DFT results

an O vacancy near the interface of amorphous HfO2 on amorphous InGa3Zn2O8, 1.0 Å into the amorphous HfO2 from interface 1, total charge 0, reaction: the O vacancy + H2 → 2 H on its cations by HISS (remark: one path at one site in one model; the H2 is bound to the site; an end point may not be fully relaxed; the path dips below its end; not checked against measurements) → relative energy of the final state (zero: separated neutral site and H2 gas molecule) -1.61 eV
an O vacancy near the interface of nitrided SiO2 on Si(001), 0.2 Å into the amorphous SiO2 from interface 1, total charge 0, reaction: Si-Si + H2 → Si-H + H-Si by HSE (remark: one path at one site in one model; an end point may not be fully relaxed; not checked against measurements) → relative energy of the final state (zero: separated neutral site and H2 gas molecule) 0.31 eV